First-principles data

[r2SCAN] CsLi2F3 in Cmcm: hole effective mass along [100] = 8.7 m_e, hole eff. mass (b direction) = 8.7 m_e, mh* along c = 23 m_e
[r2SCAN+rVV10 shifted to the HSE06 gap] C9H13F6N2O2PRu in P1: principal refractive index at 589 nm (43° from b) = 1.62, RI at 589 nm (vibration direction 34° from a) = 1.65, RI at 589 nm (43° from the c axis) = 1.79